Calculations on a bismuth-for-tin substitution (site 1 of 3) in trigonal SnSiC2 (space group #156) (sublattice concentration 1/9) with GGA-PBEsol yield a substitution energy E_sub of 2.74 eV. With LDA, we obtain for an arsenic-for-tellurium substitution (site 1 of 3) in monoclinic Sb4Se3Te3 (space group #6) (sublattice concentration 1/12) (remark: doubtful: it includes the strain energy of another functional's geometry) a substitution energy E_sub of 0.54 eV. With rev-vdW-DF2, we obtain for a cadmium-for-zinc substitution in rhombohedral ZnCu3Mg2 (space group #166) (sublattice concentration 1/4) (remark: doubtful: it includes the strain energy of another functional's geometry) a substitution energy E_sub of 0.56 eV. Calculations on a beryllium-for-gallium substitution (site 3 of 3) in trigonal Ga3InAs2Sb2 (space group #156) (+1.6% biaxial strain in the (0001) plane, 1/12 doping) with GGA-PBE (remark: doubtful) yield a substitution energy E_sub of 0.86 eV. With GGA-PBEsol, we obtain for Pb substituting for Sb in La4Sb3 (space group I-43d) (1 in 12) a substitution energy E_sub of 1.21 eV. Calculations on a zirconium-for-strontium substitution in orthorhombic Ag2Sr (space group #74) (sublattice concentration 1/8) with GGA-PBEsol yield a substitution energy E_sub of 1.99 eV. With GGA-PBE, we obtain for a sodium-for-lithium substitution in tetragonal CoFeLi2P2 (space group #115) (sublattice concentration 1/8) a substitution energy E_sub of 0.87 eV. With PET-OMAD-S (machine-learned potential), we obtain for a titanium-for-scandium substitution in tetragonal ScInN2 (space group #123) (sublattice concentration 1/8) a substitution energy E_sub of 0.84 eV.